{"compound": "free-standing (1̄11) slab of monoclinic (P21/c) ZrO₂ with 5 cation layers", "system": "4 O replaced by 2 F apiece on each surface per 44 Å² cell", "method": "r2SCAN on r2SCAN+rVV10 geometries", "remark": "not checked against measurements", "surface energy per unit area (mean of both faces, relative to the crystal and free HF and H2O at 0 K) [J/m2]": -1.2, "relative energy (references: monoclinic P21/c bulk, free HF and free H₂O, 0 K) [meV per cation]": -345.7, "E_sub per substitution of 2 F for one O on the pristine slab, using HF and producing H₂O (negative when energetically favoured) [eV]": -1.654, "abs. face-to-face vacuum-level offset [eV]": 0.00}
{"compound": "aqueous-phase H₃O⁺-promoted hydrolysis of the Si–O linkage in Si(CH₃)₃-OSi(CH₃)₃", "system": "with 3 extra water molecules treated explicitly, 1 mol L⁻¹ etchant, direct pathway involving no adduct", "method": "ωB97M-V/SMD//B3LYP-D4", "remark": "this method missed its lab check; a structure keeps a stray imaginary mode; probably too high, as the hydronium must stay beside the bond", "largest free energy barrier at 25 °C measured from the reactants or any preceding minimum [kJ/mol]": 83.5, "base-10 logarithm of the per-bond Eyring rate in s⁻¹ at 25 °C and an etchant concentration of 1 mol L⁻¹": -1.8, "log10 of the bimolecular Eyring rate constant per bond (L mol⁻¹ s⁻¹, 25 °C, dilute limit)": -1.8}
{"compound": "Si₂H₆(a) → 2 SiH₃(a) over the Co/Si-terminated CoSi₂(110) facet", "method": "r2SCAN+rVV10//rev-vdW-DF2", "remark": "the same calculation in rev-vdW-DF2 missed its lab check; it probably has a faster way to split; no saddle was found on the path; a reactant or product has no intact minimum", "apparent barrier along the proposed path, referenced to the gas-phase reactant [eV]": -0.28}
{"compound": "Si₀.₅Ge₀.₅(100) (2×1) reconstruction with one H on each atom of the dimers", "system": "etch step (*Si)2(*SiH)GeF + HF(g) + H2O(g) → (*Si)2GeF2 + *SiH2 + H2O(g) (HF breaking the Ge-Si dimer bond, with H2O as the proton's relay), initial first coordination shell of one Ge: F at 1.76 Å and Si at 2.40, 2.41, 2.45 Å, in-plane cell area 1.22 nm²", "method": "RPBE//r2SCAN+rVV10", "remark": "r2SCAN+rVV10 missed its lab check on barriers; one random arrangement of the alloy", "activation barrier relative to the adsorbed state [eV]": 1.81, "TS energy relative to separated reactants [eV]": 1.40, "barrier for the reverse step, starting from the adsorbed products [eV]": 1.61}
{"compound": "NbSi₂(101̄2)-Si surface carrying an atomic F adlayer", "system": "surface cell area 1.53 nm²", "method": "RPBE//rev-vdW-DF2", "remark": "not checked against measurements; the surface itself rearranges", "mean formation energy per adsorbate at 7.8 per nm², against F₂(g) [eV]": -3.70, "mean formation energy per adsorbate at 9.8 per nm², against F₂(g) [eV]": -3.65, "mean formation energy per adsorbate at 11.7 per nm², against F₂(g) [eV]": -3.60, "mean formation energy per adsorbate at 13.7 per nm², against F₂(g) [eV]": -3.58}
{"compound": "Σ51 (1 1 10)[1-10] symmetric tilt grain boundary in bcc Ta", "method": "PBEsol + SOC + Landauer transport", "remark": "the same calculation in r2SCAN missed its lab check", "Sharvin-corrected specific resistance [fΩ m²]": 0.555, "mean electron reflection probability [%]": 50.0, "ballistic Landauer conductance per unit area [×10¹⁵ S/m²]": 0.9019}
{"compound": "gas-phase dissociation RuMeF3⁻ → RuF3⁻ + CH3", "method": "ωB97M-V//ωB97X-D3(BJ)", "remark": "not checked against measurements", "energy change on dissociation at 0 K [eV]": 2.21}
{"compound": "short-circuited LaNiO₃(001)/Hf₀.₅Zr₀.₅O₂(001)/LaNiO₃(001) capacitor with a polar Pca2_1 film and LaO-terminated electrodes", "system": "8 cation planes thick, ordered alloy, cubic perovskite LaNiO3 strained to fit the film, abrupt single-domain model, polarization counted from cubic fluorite", "method": "PBEsol on r2SCAN+rVV10 geometries", "remark": "the same calculation in HSE06 missed its lab check; the electrode is strained by up to 6.2%; an electrode reconstructed", "EC − EF at the interface that the polarisation points away from [eV]": 2.68, "electron Schottky barrier height with polarization pointing toward the interface [eV]": 2.38, "hole injection barrier at the electrode from which the polarization points away [eV]": 1.32, "hole SBH at the interface on the head side of the polarization vector [eV]": 1.62}
{"compound": "monolayer puckered SnSe (free-standing) containing Bi_Se", "method": "dielectric-dependent range-separated hybrid r2SCAN", "thermodynamically stable charge state with the Fermi level at mid-gap [e]": -1, "highest thermodynamically stable charge state [e]": 2, "minimum stable charge state [e]": -1}
{"compound": "gaseous IrCl(OH)", "system": "name: chloro(hydroxo)iridium", "method": "PBE0-D3(BJ)//ωB97X-D3(BJ)", "remark": "not checked against measurements; a ground state's spin is unsure", "IP_ad [eV]": 9.36}
{"compound": "SiCl₃CH₃(a) → CH₃(a) + SiCl₃(a) on the ruthenium (0001) surface", "method": "optB88-vdW//rev-vdW-DF2", "remark": "not checked against measurements", "energy of reaction with all species adsorbed separately [eV]": -1.22}
{"compound": "Al₂O₃ (bulk)", "space_group": "R-3c", "system": "etch reaction 1/2 Al2O3(s) + 3 HCl(g) + NH3(g) → AlCl3(NH3)(g) + 1.5 H2O(g)", "method": "rev-vdW-DF2//r2SCAN+rVV10", "remark": "only r2SCAN+rVV10 has a lab check's verdict", "overall reaction energy, normalised to the number of atoms removed [eV]": -0.21}
{"compound": "the aqueous cleavage of the Si-N bond of Si(OSiH3)2(NH2)-NHSiH3 (a cluster model of silicon oxynitride) by water (helped by H3PO4)", "system": "3 further explicit waters, etchant at 1 mol/L, associative path", "method": "LC-ωPBE-D3(BJ)/SMD//B3LYP-D4", "remark": "this method missed its lab check; the change with temperature is unreliable; probably overstates the barrier, as another protonated group would leave first; ωB97M-V's Si-N barriers are far below those from measured etch rates", "base-10 logarithm of the per-bond Eyring rate in s⁻¹ at 80 °C and an etchant concentration of 1 mol L⁻¹": 7.1, "base-10 logarithm of the per-bond Eyring rate in s⁻¹ at 160 °C and an etchant concentration of 1 mol L⁻¹": 7.7}
{"compound": "diamond cubic Si", "space_group": "Fd3̄m, no. 227", "system": "substitutional Y dopant (Y_Si), total magnetic moment 1 μB for q = 0 and 0 μB for q = -1", "method": "r2SCAN", "remark": "such barriers missed their lab check, and real ones can be far lower", "Marcus barrier for electron capture in charge state 0 [eV]": 0.12, "Marcus barrier height for hole trapping at the defect with charge -1 [eV]": 0.06}
{"compound": "reaction Ti(N(CH3)2)3(Cp)* + H* → Ti(N(CH3)2)2(Cp)* + HN(CH3)2* on Al-terminated Al3Ti(110)", "method": "harmonic transition-state theory on r2SCAN+rVV10//rev-vdW-DF2", "remark": "the same calculation in rev-vdW-DF2 missed its lab check on barriers; may include the slab's own magnetism; a lower path, on which other bonds change too, may exist; only an estimate, as no saddle converged", "log10 of the forward rate constant in s⁻¹ at 200 °C, per site at unit coverages": -0.6, "log10 of the forward rate constant in s⁻¹ at 300 °C, per site at unit coverages": 1.8, "log10 of the forward rate constant in s⁻¹ at 400 °C, per site at unit coverages": 3.4, "log10 of the backward rate constant in site⁻¹ s⁻¹ at 300 °C and unit coverages": -9.7}
{"compound": "pristine Cu(111)", "system": "ordered monolayer of the sulfonic acid C6H6O3S (R-SO3H → RSO3* + ½ H2, R = phenyl), surface density 3.64 molecules per nm², 1 in each cell", "method": "BEEF-vdW on rev-vdW-DF2 geometries", "remark": "not checked against measurements", "ΔE_rxn per molecule (vs uncoated surface + gas, negative if favourable) [eV]": -0.81, "WF of the uncoated surface [eV]": 4.98}
{"compound": "RuAl", "space_group": "Pm3̄m, no. 221", "system": "free-standing 0.63 nm thick (110) film, slab of 3 atomic layers, ordered H adlayer (7.9 atoms/nm²) on the top surface", "method": "r2SCAN", "remark": "this method missed its lab check on elements' work functions; magnetic here, unlike the bulk, perhaps spuriously", "electron work function W, mean of the top and bottom sides [eV]": 4.84}
{"compound": "the aqueous cleavage of the Si-Si bond of Si(SiH3)(OH)2-SiH3 (a cluster model of silicon) by NH2O⁻", "system": "3 further explicit waters, etchant at 1 mol/L, associative path", "method": "B3LYP-D4/C-PCM", "remark": "this method missed its lab check", "G(top) − G(bottom) at 25 °C for the two points that set the ωB97M-V barrier [kJ/mol]": 48.9}
{"compound": "La3Pd4Si4", "space_group": "Immm", "system": "r2SCAN structure, axes a < b < c", "method": "PBEsol + Boltzmann transport with a constant mean free path", "remark": "the same calculation in r2SCAN missed its lab check; so anisotropic that a polycrystal's value can lie far from the mean", "ordinary Hall coefficient R0 at 295 K in a weak field parallel to a (negative for electron-like carriers) [×10⁻¹⁰ m³/C]": 2.66, "ordinary Hall effect (OHE) coefficient in a weak b-axis magnetic field at 295 K (negative for electrons) [×10⁻¹⁰ m³/C]": 1.42, "ordinary Hall coefficient R0 in the low-field limit (T = 295 K, H ∥ c, negative for electrons) [×10⁻¹⁰ m³/C]": -0.475, "direction-averaged initial slope dρ_H/dB of the ordinary Hall resistivity at 295 K (negative if electron-like) [×10⁻¹⁰ m³/C]": 1.20}
{"compound": "aqueous ligand exchange [Ga(H₂O)₆]³⁺ + C₂H₂O₂S²⁻ → [Ga(C₂H₂O₂S)(H₂O)₄]⁺ + 2 H₂O", "system": "ligand, in any protonation state: thioglycolate", "method": "r2SCAN-D4/SMD//B3LYP-D4 with 12 explicit outer waters", "remark": "the same calculation in ωB97M-V/SMD missed its lab check; the method's mean absolute error on like measurements is 1.9 log units", "log10 of the stability constant at 25 °C": 14.2}
{"compound": "gaseous Ir(OMe)", "system": "name: methoxoiridium", "method": "ωB97M-V without VV10//ωB97X-D3(BJ)", "dipole moment [D]": 1.56}
{"compound": "free-standing (111) slab of polar orthorhombic (Pca21) Hf₀.₅Zr₀.₅O₂ with 5 cation layers", "system": "polar axis c, Hf and Zr in alternate planes, with 1 × (O replaced by N on the positive face and H⁺ added on the negative face) per 45 Å² cell", "method": "r2SCAN+rVV10", "remark": "not checked against measurements", "average Bader charge per cation in cation layer 1 from the P+ surface [e]": 2.60, "average Bader charge per cation in cation layer 2 from the P+ surface [e]": 2.66, "average Bader charge per cation in cation layer 3 from the P+ surface [e]": 2.67, "average Bader charge per cation in cation layer 4 from the P+ surface [e]": 2.68, "average Bader charge per cation in cation layer 5 from the P+ surface [e]": 2.65}
{"compound": "amorphous indium gallium oxide with an atomic In:Ga ratio of 1:1", "system": "In atom (bonded to 6 O; 2.74 Å from the defect) at an O vacancy (charge +2; the missing O was bonded to 3 In and 1 Ga; nearest metals Ga at 2.0 Å, In at 2.3 Å, In at 2.5 Å, In at 2.7 Å and In at 3.3 Å)", "method": "HSE06 on r2SCAN geometries", "remark": "such values missed their lab check, which had only other elements; a learned potential made the glass; the sign means little, as η is near 1", "¹¹⁵In C_Q [MHz]": -165}
{"compound": "amorphous In-Zn oxide (In:Zn = 1:2)", "system": "H atom (neighbours Zn at 1.69 Å (which has 4 O), Zn at 1.80 Å (4 O); nearest O at 2.32 and 2.52 Å) at interstitial H (charge 0; as H on metal; nearest metals Zn at 1.7 Å, Zn at 1.8 Å, Zn at 2.9 Å, In at 3.1 Å and Zn at 3.2 Å)", "method": "r2SCAN", "remark": "a learned potential made the glass; this form is never the stable one in HSE06", "Fermi contact term of the ¹H hyperfine interaction [MHz]": 508, "¹H A-tensor principal value (smallest by absolute value) [MHz]": 506, "¹H A-tensor principal value (middle by absolute value) [MHz]": 507, "¹H A-tensor principal value (largest by absolute value) [MHz]": 509}